Computed values

HfNb3V2N6 (space group P3m1), Vac_N (q = 0) center (site 1 of 6), 48-atom supercell | PBEsol | DOS within ~0.4 eV of EF: 0.393 states/eV per atom
L12 PdCu3 (space group Pm-3m), As substituting for Cu, 16.7% As | rVV10 | DOS within ~0.4 eV of EF: 0.394 states/eV per atom
TiIrCo4 (space group F-43m) | BEEF-vdW | DOS within ~0.4 eV of EF: 1.218 states/eV per atom | spin polarisation in the vicinity of the Fermi level: -57.35 % | maximum local spin moment: 1.506 μB
YRuAl11 (space group C2/m), Sc substituting for Y, 1 in 4 | HSE06 | DOS within ~0.4 eV of EF: 0.352 states/eV per atom